Calculated properties

DFT-r2SCAN predicts that Al1 Mg2 N12 Ti9 (P-3m1) (anion: N) has a ΔE_rxn for hydrolytic decomposition yielding NH3 of -1.65 eV per H₂O.